tetragonal Zr5Rh4Cu (P4/mmm), (110) face, thickness t = 4.6 Å by r2SCAN meta-GGA → γ_surf 1.51 J/m²
tetragonal HfPd4Zn5 (P4/mmm), (110) face, thickness t = 4.4 Å by MACE-MPA-0 (machine-learned potential) → γ_surf 1.21 J/m²
trigonal YCuS2 (P3m1), (11-20) face, thickness t = 5.8 Å by DFT (PBEsol) → γ_surf 0.80 J/m²
TbRu2P2 (I4/mmm), (100) surface, 6.0 Å film by PET-OMat-S (machine-learned potential) → γ_surf 1.78 J/m²
Fe2Si (P-3m1), (11-20) surface, 7.8 Å film by SOGGA (remark: doubtful: it includes the strain energy of another functional's geometry) → γ_surf 2.71 J/m²
tetragonal PdNi4Cu4 (I4/mmm), (100) face, thickness t = 7.6 Å by HSE06 hybrid DFT (remark: doubtful: it includes the strain energy of another functional's geometry) → γ_surf 1.04 J/m²
trigonal Mo2CrRuN4 (P3m1), (11-20) face, thickness t = 5.6 Å by HSE06 hybrid DFT (remark: doubtful: it includes the strain energy of another functional's geometry) → γ_surf 2.10 J/m²
tetragonal MgAu2Bi (P4/mmm), (110) face, thickness t = 9.7 Å by r2SCAN+D4 (remark: doubtful: it includes the strain energy of another functional's geometry) → γ_surf 0.74 J/m²
rhombohedral La2AuAl6Ge4 (R-3m), (10-11) face, thickness t = 11.0 Å by PET-OMAD-S (machine-learned potential) → γ_surf 0.99 J/m²
V2CGe MAX phase, (11-20) face, thickness t = 4.5 Å by HSEsol (remark: doubtful: it includes the strain energy of another functional's geometry) → γ_surf 2.81 J/m²
tetragonal Ag2In2Sn (P4/mbm), (101) face, thickness t = 7.6 Å by PET-MAD-S 1.6 (machine-learned potential) → γ_surf 0.55 J/m²
cubic MgScZnIn (F-43m), (110) face, thickness t = 7.2 Å by r2SCAN+SOC (remark: doubtful: it includes the strain energy of another functional's geometry) → γ_surf 0.95 J/m²
NbMo4 (I4/m), (100) surface, 7.1 Å film by HISS (remark: doubtful: it includes the strain energy of another functional's geometry) → γ_surf 3.67 J/m²
phi-AgIn2, (100) face, thickness t = 6.8 Å by SevenNet-0 (machine-learned potential) → γ_surf 0.39 J/m²
tetragonal Sc2SnO2 (I4/mmm), (100) face, thickness t = 3.6 Å by SG4 → γ_surf 0.96 J/m²
B3N2As (I-4m2), (100) surface, 7.1 Å film by r2SCAN meta-GGA → γ_surf 0.58 J/m²
Mg2Cd3S5 (I-4m2), (100) surface, 6.1 Å film by r2SCAN meta-GGA → γ_surf 0.57 J/m²
tetragonal Zr2TaFe (P4mm), (110) face, thickness t = 4.4 Å by DFT (PBEsol) → γ_surf 1.87 J/m²
tetragonal CdSn3Se4 (P4/mmm), (110) face, thickness t = 5.9 Å by r2SCAN meta-GGA → γ_surf 0.13 J/m²
Zr8Cu (I4/mmm), (100) surface, 4.7 Å film by r2SCAN meta-GGA → γ_surf 1.81 J/m²
tetragonal Y5PdIn4 (P4/mmm), (110) face, thickness t = 5.0 Å by HISS (remark: doubtful: it includes the strain energy of another functional's geometry) → γ_surf 0.94 J/m²
tetragonal Nb3Ni2 (I4/mmm), (110) face, thickness t = 4.5 Å by MACE-MPA-0 (machine-learned potential) → γ_surf 1.98 J/m²
cubic BaCuSi (P2_13), (001) face, thickness t = 9.8 Å by r2SCAN+SOC (remark: doubtful: it includes the strain energy of another functional's geometry) → γ_surf 0.76 J/m²
tetragonal PrCoGe3 (I4mm), (100) face, thickness t = 4.2 Å by SOGGA (remark: doubtful: it includes the strain energy of another functional's geometry) → γ_surf 1.36 J/m²